DFT results

At the transition-state theory on r2SCAN+rVV10 level, the reaction Mo(MeCp)(CO)2(NO) → O* + C8H7MoNO2* (Mo(MeCp)(CO)2(NO) = dicarbonyl(methylcyclopentadienyl)(nitrosyl)molybdenum) at a full inhibitor layer of acetylacetone (enol) (bound by Hacac → C5H7O2* + ½ H2; 3.3 per nm²) on pristine Mo(110) (cell footprint 1.54 nm², gas pressure set to 10 Pa) (remark: not checked against measurements; a higher saddle may lie on the way; a spectator ligand has slipped on or left its metal; the inhibitors move aside, over an unknown barrier; with estimated vibrations) shows a common logarithm of the rate coefficient for the reverse process (per second) at 250 °C of -12.9. According to transition-state theory on rev-vdW-DF2//r2SCAN+rVV10 (no better than guessing on published processes), the initial uptake of bis(ethylcyclopentadienyl)ruthenium after the inhibitor pentanenitrile (100 Pa; a layer with a one-molecule gap in each cell wherever it stays) on bare Ru(0001) versus methylated amorphous SiO2 (a model of SiOCH), with 2.8 Si-CH3 and 1.4 OH per nm² (precursor at 10 Pa) (remark: this method missed its lab check on sticking probabilities; first steps on ideal surfaces, not a film's selectivity; one patch of a glass that a learned potential made; the limits are for a further step that takes 1 s or no time; the slab may have a lower form; this approach missed its lab check on selectivity; uptake on Ru(0001) is rough; uptake on SiOCH may be too high) has a lower bound on log10 of the ratio of uptake rates, Ru(0001) to SiOCH, at 150 °C of 14.9 and an upper estimate of log10 of the uptake rate on Ru(0001) relative to SiOCH at 150 °C of 17.9. At the PBEsol on HSE06 geometries level, Al on the N site in w-AlN (charge +1, spin 3/2, about C3v symmetry, nucleus: Al with 4 N at 1.87 to 1.90 Å, 4.91 Å from the atom with the most spin, mean of 6 alike) (remark: the sign means little, as η is near 1) shows a ²⁷Al C_Q of -2.55 MHz. At the optB88-vdW//r2SCAN+rVV10 level, the reaction O-H* + MoCp2H2 → O-MoH(C5H5)2* + H2 (MoCp2H2 = bis(cyclopentadienyl)dihydridomolybdenum) on amorphous WO3 with 4.1 OH per nm² (a model of tungsten's native oxide) (1.46 nm² cell) (remark: not checked against measurements; one patch of a glass that a learned potential made) shows a ΔE_r for non-interacting reactants going to non-interacting products of -1.30 eV. At the PBEsol ΔSCF on r2SCAN+rVV10 geometries level, an F atom (in C5HF6O2; bonded to C; one of 6 alike) of reacted hexafluoroacetylacetone (enol) (split into C5HF6O2 (on Ga) and H (on O)) on amorphous InGaZnO4 with 6.9 OH per nm² (coverage 0.86 per nm²) (remark: not checked against measurements; one small patch, and a learned potential made the glass; the surface is metastable, as it has a lower form; other products may be lower) shows a core-level shift (CLS) of F 1s with respect to F bound to C and 1.35 Å from its heavy neighbour in the free hexafluoroacetylacetone molecule of -1.02 eV. According to r2SCAN meta-GGA, rock salt ZnO with Sr on 25% of the cation sites (stress-free, one quasi-random Zn36Sr12O48 cell) (remark: the same calculation in r2SCAN+rVV10 missed its lab check) has an energy relative to the wurtzite phase of 161.9 meV per formula unit. According to ωB97M-V//ωB97X-D3(BJ), gaseous NiMe (name: methylnickel) (remark: not checked against measurements) has a VIE of 8.11 eV, an adiabatic ionisation energy of 8.09 eV and a vertical EA of 0.31 eV. According to DFT (PBEsol), randomly placed Si vacancies in YSi (Cmcm) (6.2 per 100 lattice sites, or 12% of the Si sites) has a typical Si–Si nearest-neighbor distance of 2.48 Å, a typical separation of Si from its nearest Y neighbour of 2.91 Å and a typical Y–Y nearest-neighbor distance of 3.51 Å. At the r2SCAN+rVV10//rev-vdW-DF2 level, the elementary step CNH2* + * → CNH* + H* on Ru(0001) (remark: not checked against measurements) shows a reaction energy with each species adsorbed separately of 0.16 eV. According to transition-state theory on PBE0-D3(BJ) with Lindemann falloff, the gas-phase reaction SiH4 → SiH2 + H2 (remark: the same calculation in ωB97M-V missed its lab check on main-group rates; the saddle lies below the separated products) has a common logarithm of the gas-phase rate coefficient in s⁻¹ at 300 °C, N2 pressure 100 Pa of -10.2. According to r2SCAN-D4//ωB97X-D3(BJ), the gas-phase dissociation Mo(C2Me2)(CO)4 → Mo(CO)4 + MeC≡CMe (C2Me2: 2-butyne) (remark: not checked against measurements) has a BDE(0 K) of 1.77 eV. According to HSE06 hybrid DFT, β′-AgZn (r2SCAN lattice parameters and atomic positions) has a ballistic conductance per unit area across the (001) plane of 0.913 ×10¹⁵ S/m², a ballistic conductance per unit area across the (110) plane of 0.895 ×10¹⁵ S/m² and a ballistic conductance per unit area across the (111) plane of 0.950 ×10¹⁵ S/m². At the rev-vdW-DF2 level, an adlayer of CO on the Al termination of Al3Ti(110) (1.4 nm² of surface per periodic cell) (remark: not checked against measurements; the surface itself rearranges; at best metastable in rev-vdW-DF2) shows an E_ads per adsorbate at 10.7 nm⁻² (average, negative = bound) of -0.88 eV and an E_ads per adsorbate at 12.9 nm⁻² (average, negative = bound) of -0.81 eV. At the DFT-LDA level, cation-anion co-doped ZrO2 (Gd on 6.25% of metal sites, F on 3.12% of anion sites) in the antipolar orthorhombic Pbca phase (zero external stress, random alloy modelled by one Zr30Gd2O62F2 SQS) (remark: not checked against measurements) shows a smallest pseudocubic lattice constant of 5.008 Å, an intermediate pseudocubic lattice constant of 5.060 Å and a longest pseudocubic axis of 5.229 Å. At the HSE06 on r2SCAN+rVV10 geometries level, aluminum substituted on the hafnium site at the 180° domain wall on (010) in ferroelectric Pca2_1 Hf0.5Zr0.5O2 (with the tetragonal pattern kept and the polar layers in register, cations ordered in planes that alternate along c, at +1% biaxial strain across the polar axis, charge -1, defect at (0, 0, 0) of the non-polar parent's cell, one defect per 53 Å² of wall) (remark: not checked against measurements; the wall slides freely from some places; the wall is held partway through a step, so it depends on the defects' spacing; uncorrected for its images' field, which can attract the wall) shows a binding energy between defect and domain wall, E_b > 0 for attraction of 0.402 eV. At the r2SCAN meta-GGA level, a Ga atom (bonded to 5 O; 3.37 Å from the defect) at an O vacancy holding two H (charge +2; as one H on metal and a hydroxyl; the missing O was bonded to 2 Ga and 2 Zn; nearest metals Ga at 1.8 Å, Zn at 2.2 Å, Ga at 2.3 Å, Zn at 2.5 Å and Ga at 3.2 Å) in amorphous Ga-Zn-O with Ga:Zn = 5:1 (remark: not checked against measurements; a learned potential made the glass; without the cell's charged background, about 0.2 eV higher per unit of positive charge; with the core hole its sign may differ) shows an initial-state Ga 1s core-level binding energy shift relative to the Ga average in the defect-free film of -0.24 eV and an initial-state ΔBE(Ga 1s) vs. the same atom without the defect of 0.09 eV.